Computed values

We ran GGA-PBEsol on the band of the skeletal bend at Mo bonded to Cl, two O and Si (mixed with the motion of the slab's own bonds; Mo-Cl stretch of Cl bonded to Mo; one mode per cell) at the reacting site after the step Si-H* + MoO2Cl2 → Si-MoO2Cl* + HCl on H–Si(111) (one Si–H bond per surface Si) (1.2 nm² supercell) (remark: the product may have lower forms; less sure, as it couples to atoms that were held) and found that its harmonic vibrational frequency is 313 cm⁻¹.

We ran r2SCAN+rVV10 on a loss peak (mostly the O-H stretch of OH bonded to Si) in the infrared difference spectrum (after less before, reacting groups only, field normal to the surface, 20 cm-1 line width) of the step O-H* + RuCp2 → O-Ru(C5H5)* + CpH on α-cristobalite SiO<sub>2</sub>(101) with a single-silanol density of 4.9 nm⁻² (1.6 nm² supercell) (remark: such values missed their lab check in r2SCAN+rVV10; the product may have lower forms) and found that its harmonic vibrational frequency is 3771 cm⁻¹.